crystal; symmetry; method; electronic permittivity; lowest optical vibration [cm⁻¹]; highest vibration at Γ, with the longitudinal shift [cm⁻¹]; polar coupling factor 1/ε∞ − 1/ε0
V₃Mg₄NaO₁₂; I4̄2d, tetragonal; r2SCAN; 3.46; 117; 937; 0.175